Simulation summary

According to r²SCAN, the $\mathrm{Sb_{i}}^{×}$ defect in tetragonal Ba$_2$AuSb (P4/mmm) (supercell size: 32 atoms) (remark: doubtful) has an electronic DOS in a window of about ±0.4 eV centered on the Fermi energy of 0.393 states/eV per atom.